NaTe3 (P-3c1): theory against experiment

Formation energy. Calculations give -0.466 eV/atom with r2SCAN+rVV10 and -0.474 eV/atom with r²SCAN. In the lab it is -210.6 kJ/mol, or -0.5457 eV/atom (formation enthalpy).